First-principles data

Q: What does harmonic transition-state theory on rev-vdW-DF2 give for the elementary step C2H5* → C2H4* + H* on the N-terminated (10-11) surface of ε-phase TaN (remark: this method missed its lab check on barriers)?
A: The log10 of the forward rate coefficient in s⁻¹ at 200 °C is 9.9, the log10 of the forward rate coefficient in s⁻¹ at 300 °C is 10.5, the log10 of the forward rate coefficient in s⁻¹ at 400 °C is 10.9 and the log10 k_b (s⁻¹ per site, unit coverages) at 300 °C is 2.8.

Task: estimate the a collision-limit estimate on ωB97M-V//PBE0-D3(BJ) result for the gas-phase reaction CoCp(CO)(PF3) → CoCp(CO) + PF3 (remark: not checked against measurements; unsure, as CCSD(T) disagrees).
Answer: log10 of an upper bound on the high-pressure rate constant in s⁻¹ at 200 °C 7.6, log10 of an upper bound on the high-pressure rate constant in s⁻¹ at 300 °C 9.7 and log10 of an upper bound on the high-pressure rate constant in s⁻¹ at 400 °C 11.2

Task: estimate the r2SCAN-D4//ωB97X-D3(BJ) result for gaseous RhOBr⁻ (quartet, anion of: bromooxorhodium) (remark: the doublet is spin-contaminated, so the true gap may differ much).
Answer: electronic energy of the doublet relative to the quartet 0.16 eV

Task: estimate the r2SCAN ΔSCF on r2SCAN+rVV10 geometries result for a C atom (in C6H16NSi; bonded to 3 H and C; one of 4 alike) of reacted SiH3(NiPr2) (split into C6H16NSi (on O) and H (on Hf)) on clean m-HfO2(-111) (adsorption density 0.76 nm⁻²) (remark: its lab check passed, but had no case like this; other products may be lower).
Answer: C 1s XPS binding energy referred to the vacuum level of the surface before adsorption and calibrated to a single measured peak 290.05 eV